Computed values

r2SCAN gives PtO2 (space group Pa-3) (element: O) an electric field gradient V$_{zz}$ at the O site of -21.37 10²¹ V/m², an EFG asymmetry parameter η at O of 0.00, an oxygen-17 nuclear quadrupole coupling constant (NQCC) of 13.23 MHz and a highest ¹⁷O NQR frequency of 3.97 MHz.